DFT results

Task: estimate the PBE+D3(BJ) result for a two-dimensional structure of ordered Sn₀.₅Ge₀.₅O₂ (+1.6% uniaxial strain along the shortest lattice vector).
Answer: lowest optical phonon at the zone centre (negative if imaginary) 114.7 cm⁻¹